DFT results

Within DD-PBE0 on HSE06 geometries, B on Ga's site next to Ga on As's site in zinc-blende GaAs (space group F-43m) (charge -1, spin 1/2, about Cs symmetry) is found to have a total net spin on arsenic atoms of 0.41 electrons, a total net spin on boron atoms of 0.00 electrons and a total net spin on gallium atoms of 0.59 electrons.